DFT results

We ran HSE06 on ZnZr3O (Pm-3m) and found that its V/N is 17.1 Å³/atom.
When tetragonal BaGa2Sb (#99) is calculated with PBEsol, the V/N is 28.6 Å³/atom.
We ran r2SCAN on trigonal AlSiCN (#156) (pressure: 8 GPa) and found that its V/N is 10.0 Å³/atom.
We ran PET-OMAD-S (machine-learned potential) on tetragonal Mg3ZnZr4Bi4 (#107) and found that its V/N is 23.8 Å³/atom.
When trigonal Mg2ZnO3 (#156) is calculated with PBEsol, the V/N is 11.9 Å³/atom.
When AsF4 (P1) (at 3 GPa) is calculated with MACE-MPA-0+D3(BJ) (machine-learned potential), the V/N is 13.3 Å³/atom.
We ran HSE06 on orthorhombic Ba4Zn4SiGePb2 (#44) and found that its V/N is 30.5 Å³/atom.
We ran PBEsol on tetragonal CsNaPdH2 (#107) and found that its V/N is 21.7 Å³/atom.
When monoclinic CaClI (#12) (pressure: 1 GPa) is calculated with PBEsol+D3, the V/N is 30.9 Å³/atom.
We ran TM on cubic Ca3GeO5 (#215) and found that its V/N is 14.5 Å³/atom.
We ran PET-OMAD-S (machine-learned potential) on rhombohedral Ga4P3As (#160) and found that its V/N is 20.7 Å³/atom.
We ran r²SCAN+SOC on In3Al2PSb4 (R3m) (+3% biaxial strain in the (0001) plane) and found that its V/N is 32.2 Å³/atom.